{"compound": "CsZn3ScSe5", "space_group": "R3m, No. 160", "method": "r2SCAN", "formation energy [eV per atom]": -1.23}
{"compound": "NbBe4C3", "space_group": "R-3m, No. 166", "method": "r2SCAN", "net magnetic moment [μB per atom]": 0.00}
{"compound": "FeCrS3", "space_group": "R3c, No. 161", "method": "r2SCAN", "volume [Å³ per atom]": 17.0}
{"compound": "Cs3Au3SbAs", "space_group": "R3m, No. 160", "method": "HSE06", "calculated least direct gap [eV]": 1.83}
{"compound": "cubic CsPbBr3", "space_group": "Pm-3m", "method": "r2SCAN", "electronic permittivity by r2SCAN": 4.27}
{"compound": "Al2B2C", "space_group": "P63/mmc, No. 194", "method": "r2SCAN", "density [g/cm³]": 3.23, "energy above competing phases [meV/atom]": 161, "cohesive energy [eV/atom]": 5.44, "states at Fermi level [per eV per atom]": 0.11}
{"compound": "ZrOsB", "space_group": "P-62m, No. 189", "method": "r2SCAN", "net magnetic moment [μB per atom]": 0.00}
{"compound": "Ra2CrWO6", "space_group": "I4/mmm, No. 139", "method": "r2SCAN+U", "volume [Å³ per atom]": 14.5}
{"compound": "TaMnB", "space_group": "P-62m, No. 189", "system": "double counting: fixed, kelvin: 600", "method": "PBEsol+DMFT at 600 K with a fixed double counting", "magnetic ions' share of the states at the poorer edge of the gap by DMFT, taken as 0 if there is no gap or a wide band sets it [%]": 0.0}
{"compound": "Mg2Mn3Si5P10", "space_group": "P1, No. 1", "method": "r2SCAN", "volume [Å³ per atom]": 20.1}
{"compound": "HoNiSe", "space_group": "P63/mmc, No. 194", "method": "r2SCAN", "remark": "4f moments left out", "net magnetic moment [μB per atom]": 0.00}
{"compound": "LuSCl", "space_group": "Pmmn, No. 59", "method": "rev-vdW-DF2", "net magnetic moment [μB per atom]": 0.00}